compound  space group  experimental value  method  formation energy [eV atom⁻¹]
ZnWO4  P2/c  formation enthalpy = -293 kcal/mol (298 K)  r2SCAN+U  -2.1
MnIn2F6  P-1  -  HSE06+D3  -2.5